CdZn3SSe3 (P3m1) by MACE-MPA-0 (machine-learned potential) => volume per atom 24.3 Å³/atom